1. 2H-WS2: rVV10 mean electron effective mass 0.56 m_e
2. orthorhombic HfMoNb2N4 (Pmm2, No. 25): DFT (PBEsol) formation energy -1.3 eV/atom